Calculated properties

lithium- and tantalum-codoped wurtzite GaN, with 16.7% and 16.7% of cation sites occupied, respectively, zero stress, single Ga32Li8Ta8N48 SQS, homogeneous polarization switching via the nonpolar h-BN-like phase | HSE06 on r2SCAN+rVV10 geometries | calculated electronic band gap (at the transition state): 0.96 eV
zincblende Al0.67Sc0.33N with 4.17% of the anion sites occupied by P, 0 GPa, Al32Sc16P2N46 quasirandom supercell, single configuration | DFT-r2SCAN (remark: not checked against measurements) | energy above the wurtzite phase: 101.5 meV per formula unit
Si-H bond oxidation by H2O2 together with F⁻ in water, with the Si(SiH3)(OH)2-H cluster representing silicon, 3 additional explicit water molecules, 1 M preassociated etchant, stepwise oxidation | ωB97M-V/SMD//B3LYP-D4 (remark: this method missed its lab check; probably too high, as this functional overestimates saddles with a long O-O bond) | gas-phase electronic contribution to the activation free energy at 25 °C: -5.0 kJ mol⁻¹ | implicit-solvent correction to the activation free energy at 25 °C: 62.7 kJ mol⁻¹ | vibrational zero-point term in the activation Gibbs energy at T = 25 °C: -5.9 kJ mol⁻¹ | thermal enthalpy component of the free energy barrier at 25 °C: 0.1 kJ mol⁻¹ | entropic contribution (−TΔS‡) to the Gibbs free energy of activation at 25 °C: 50.6 kJ mol⁻¹
hydroxylated hexagonal La2O3(0001) surface at a coverage of 10.0 OH nm⁻², C atom (in C9H24HfN3; bonded to 2 H, N and C; one of 3 alike) of the adsorbed product of the step O-H* + Hf(NEtMe)4 → O-Hf(NEtMe)3* + HNEtMe, θ = 0.83 nm⁻² | r2SCAN ΔSCF on r2SCAN+rVV10 geometries (remark: its lab check passed, but had no case like this; one of several forms of this termination; the surface is metastable, as it has a lower form; the product may have lower forms; a little less sure, as it converged slowly) | EB(C 1s) (adsorbate-free surface E_vac = 0, calibrated to one experimental line): 289.41 eV
otherwise clean In0.25Ga0.75N(10-10) surface, reaction NH3(g) + CH3* → NH2* + CH4(g) (exchange with a surface group; the molecule's H atom bonds to the surface group's C atom, and the rest of the molecule stays on the surface) at a surface Ga atom, H on an adjacent N, 1.39 nm² surface cell | ωB97M-V//r2SCAN+rVV10 (remark: not checked against measurements; a higher saddle may lie on the way; one random arrangement of the alloy; the barrier may be largely the molecule's release from another site; the saddle covers only a later part of the step) | Ea from the adsorbed state: 1.72 eV | ΔETS with reactants at infinite separation as reference: 0.15 eV
paraguanajuatite (Bi2Se3), Au interstitial | DFT-HSE06 (remark: a lower state may be missing; a further charge may be stable; a charge may not be stable; this method missed its lab check) | most positive thermodynamically stable charge state: 3 e
BaF2 (#225), fluorite structure, uniaxial tension along [100], all other stress components relaxed | DFT-PBEsol (remark: not checked against measurements; in r2SCAN an instability sets in before the peak) | engineering tensile strain at peak stress: 50 %
aqueous reaction with reactants Si(NH2)(OSiH3)2(NHSiH3) and H2O2 and products SiH3(NH2) and Si(NH2)(OOH)(OSiH3)2, 1 M in pure H2O, no dissociation, no explicit solvent waters | ωB97M-V/C-PCM//B3LYP-D4 (remark: checked against only a few measurements) | free-energy change ΔG from reactants to products at 25 °C: -19.2 kJ mol⁻¹
a-InZnO (In:Zn = 2:1), H atom (of a hydroxyl; nearest O at 0.979 and 1.96 Å; its O has Zn at 2.12 Å (which has 4 O), In at 2.17 Å (6 O), In at 2.30 Å (6 O)) at interstitial H (charge -1; as a hydroxyl; nearest metals Zn at 2.5 Å, In at 2.5 Å, Zn at 2.5 Å, In at 2.9 Å and Zn at 3.1 Å) | HSE06 on r2SCAN geometries (remark: such values missed their lab check, which had only other elements; a learned potential made the glass; it may ionize in a larger cell; metals trap two of the electrons, and in HSE06 such forms are almost never as stable as charge +1) | ²H quadrupole coupling constant C_Q: 0.257 MHz | EFG asymmetry parameter η: 0.04
gaseous PtCp2, name: bis(cyclopentadienyl)platinum | G0W0@ωB97X-D3(BJ)//ωB97X-D3(BJ) (remark: not checked against measurements) | electron binding energy of occupied level 19, numbered downward from the highest with degenerate levels taken together: 26.7 eV
CH2CHCHCO adsorbed on RuAl(110) exposing both Al and Ru atoms | detailed balance with unit sticking on RPBE//rev-vdW-DF2 (remark: the same calculation in rev-vdW-DF2 missed its lab check on binding energies) | log₁₀ of the desorption rate coefficient in s⁻¹ at 200 °C: 5.6 | log₁₀ of the desorption rate coefficient in s⁻¹ at 300 °C: 8.0 | log₁₀ of the desorption rate coefficient in s⁻¹ at 400 °C: 9.7
MgO (#225), Li at the Mg position complexed with Na at the Mg position, charge 0, spin 1, about C2v symmetry, nucleus: Mg with 6 O at 2.07 to 2.15 Å, 2.15 Å from the atom with the most spin, mean of 4 alike | r2SCAN on HSE06 geometries (remark: HSE06, which gave the structure, may spread the hole too far; the isotropic part lacks core polarization) | isotropic hyperfine constant a(²⁵Mg): 1.14 MHz | anisotropic ²⁵Mg hyperfine coupling constant b (A∥ = a + 2b): -0.06 MHz
clean Mo(110), C atom (bonded to 3 H and C) of intact adsorbed Pt(MeCp)Me3, θ = 0.89 nm⁻² | PBEsol ΔSCF on r2SCAN+rVV10 geometries (remark: not checked against measurements; partly dissociated, with a bond stretched by over 18%) | core-level C 1s binding-energy shift (relative to C bonded to 3 H and C in gaseous Pt(MeCp)Me3, after adding the adsorbate-free surface's work function): -1.11 eV
CuPd (Pm-3m), in shear on (110) along [1-11], other stresses relaxed | DFT-r2SCAN (remark: past the first instability in r2SCAN) | volume strain εV under 7% applied shear strain: 0.1 % | volume strain εV under 7.9% applied shear strain: 0.1 % | volume strain εV under 8.8% applied shear strain: 0.1 % | volume strain εV under 10.5% applied shear strain: 0.2 % | volume strain εV under 11.4% applied shear strain: 0.2 % | volume strain εV under 11.8% applied shear strain: 0.2 %
4H-SiC(000-1):F (1 F per top C), etch step (*Si)3CF + H(g) → (*Si)2CHF + *Si• (H• breaking the C-Si back bond, from the C side), A_cell = 0.98 nm² | HSE06-D3(BJ)//r2SCAN+rVV10 (remark: not checked against measurements; on the hexagonally stacked one of this polytype's two terraces) | ΔE_ads prior to reaction (< 0 when bound): -0.03 eV | E(product) − E(separated reactants): 0.12 eV | relative energy of the product at the best site found (separated reactants as zero): -0.27 eV
monoclinic ZrO2 (#14), Os at the Zr position, spin-1/2 center with charge +3 and roughly C1 symmetry | PBEsol on HSE06 geometries | total spin population on the O atoms: 0.41 electrons | total spin population on the Os atoms: 0.56 electrons | total spin population on the Zr atoms: 0.03 electrons
diamond cubic Si (#227), substitutional Au dopant complexed with a substitutional S dopant, M_tot = 1 μ_B at q = 0, M_tot = 0 μ_B at q = -1 | HISS (remark: from an extrapolated curve; such barriers missed their lab check, and real ones can be far lower) | hole capture barrier Eb (classical, CCD, initial charge state q = -1): 1.63 eV
amorphous In-Ga-Zn oxide (In:Ga:Zn = 3:1:2), In atom (bonded to 6 O; 2.59 Å from the defect) at interstitial H (charge -1; as a hydroxyl; nearest metals In at 2.5 Å, In at 2.6 Å, Zn at 2.6 Å, Zn at 2.7 Å and Zn at 2.7 Å) | DFT-r2SCAN (remark: such values missed their lab check, which had only other elements; a learned potential made the glass; metals trap two of the electrons, and in HSE06 such forms are almost never as stable as charge +1; includes a lasting rearrangement of the glass) | ¹¹⁵In quadrupolar coupling constant C_Q: -196 MHz | EFG asymmetry parameter η: 0.60
180° ferroelectric domain wall parallel to (100) in the polar orthorhombic (Pca2_1) phase of HfO2, tetragonal displacement pattern conserved, polar layers translated by 1/2 unit cell, (εa, εb) = (0%, -3%) perpendicular to P | HSE06 on r2SCAN+rVV10 geometries (remark: not checked against measurements; no true barrier, as the top lies below an end in this method) | wall-migration barrier for the entire wall advancing one step, each O staying in its own cation tetrahedron: -4.3 mJ/m²
sixth intermediate in the aqueous cleavage of the Si-N bond of Si(NH2)3-N(SiH3)2 (a cluster model of silicon nitride) by water (helped by H3PO4), 3 further explicit waters, etchant at 1 mol/L, associative path; at this point: adduct | ωB97M-V/SMD//B3LYP-D4 | Wiberg bond index of the Si–N bond to the leaving group: 0.45 | intrinsic atomic orbital (IAO) charge on the Si center: 1.72 e | IAO partial charge of the leaving nitrogen atom: -1.10 e
CF2 on clean Ge(111)-(2×2) with adatoms and rest atoms, coverage 0.60 per nm², reacted: its C on 2 Ge, inserted into a surface bond, and in the surface 1 Ge-Ge bond opened | r2SCAN+rVV10 (remark: this method missed its lab check; other products may be lower) | reactive adsorption energy from the gas (negative if exothermic): -2.29 eV
V2AlC (P63/mmc), La migration by the vacancy mechanism, on Al's site, paired with a vacancy of Al | PBEsol on r2SCAN geometries (remark: not checked against measurements; activation energies built on it missed their lab check) | migration energy in the (001) plane: 1.34 eV | highest saddle-point energy for solute jumps, relative to the most stable solute–vacancy pair: 1.34 eV
a-GaZnO (Ga:Zn = 5:1), O atom (bonded to 2 Ga and 2 Zn; 3.56 Å from the defect) at interstitial H (charge +1; as a hydroxyl; nearest metals Ga at 2.4 Å, Zn at 2.6 Å, Ga at 2.6 Å, Zn at 3.1 Å and Ga at 3.1 Å) | DFT-r2SCAN (remark: not checked against measurements; a learned potential made the glass; includes a lasting rearrangement of the glass; without the cell's charged background, about 0.2 eV higher per unit of positive charge; with the core hole its sign may differ) | O 1s BE shift (initial state only) vs. mean O BE of the defect-free film: 0.00 eV | initial-state O 1s core-level binding energy shift relative to the same atom in the defect-free structure: 0.07 eV
reactant-side complex (gas-phase oxidative addition, Ru(CH2CHCH2)2 + H2O → RuH(CH2CHCH2)2(OH)), singlet state | ωB97X-D3(BJ) | O-H bond length (bond that breaks during the reaction): 0.97 Å | Mayer bond index of the O-H bond that the reaction cleaves: 0.97 | ruthenium–oxygen distance for the bond that the reaction forms: 2.24 Å | bond order (Mayer) of the Ru–O bond formed on going from reactants to products: 0.26 | ruthenium–hydrogen distance for the bond that the reaction forms: 2.66 Å | bond order (Mayer) of the Ru–H bond formed on going from reactants to products: 0.00